Computed values

## Rb2AgNbS4 in Fddd, (001) surface
r2SCAN results
surface energy: 0.1 J/m²

## orthorhombic CuGeAsTe (103) in I212121, No. 24
r2SCAN+rVV10 results
work function: 4.9 eV

## hexagonal Zr5Sn3C in P63/mcm, No. 193
r2SCAN+rVV10 results
density: 7.59 g/cm³
energy above competing phases: -22 meV/atom
cohesive energy: 6.14 eV/atom
states at Fermi level: 0.63 per eV per atom

## tetragonal LiHg2AlSe4 in I-4, No. 82, neutral vacant mercury site, Hg-rich
r2SCAN+rVV10 results
formation energy: 2.4 eV

## monoclinic Rb3FeO3 in C2/m, No. 12
r2SCAN+U results
bulk modulus: 39 GPa

## monoclinic HfTiSi4O12 (110) in C2, No. 5
r2SCAN results
surface energy: 0.9 J/m²

## tetragonal SrAg2SiSe4 in I-42m, No. 121
r2SCAN+rVV10 results
volume: 25 Å³ per atom

## CaZn3Ga in I4mm
r2SCAN results
volume: 19 Å³ per atom

## elpasolite Rb2NaSmF6
r2SCAN results
remark: 4f moments left out
magnetic moment: 0.0 μB per atom

## La3AuN in Pnma
r2SCAN+rVV10 results
shear modulus: 28 GPa
Young's modulus: 75 GPa

## tetragonal Pu2ZnBi4 in P-4m2, No. 115
r2SCAN results
formation energy: -0.5 eV per atom

## monoclinic CaV4O8 in C2/m, No. 12
r2SCAN+U results
bulk modulus: 88 GPa